An iron substitutional on yttrium in cubic Y2O3 (Ia-3) (charge +1, spin 2, on the Y site with 6 O at a mean 2.28 Å, about Ci symmetry, nucleus: Y with 6 O at 2.25 to 2.43 Å, 3.48 Å from the atom with the most spin, mean of 2 alike) was studied in PBEsol on HSE06 geometries (remark: hardly checked against measurements for such a metal; the isotropic part lacks core polarization), where its ⁸⁹Y isotropic hyperfine coupling constant equals -1.40 MHz and its ⁸⁹Y dipolar hyperfine coupling constant T (A∥ = A_iso + 2T) equals -0.25 MHz.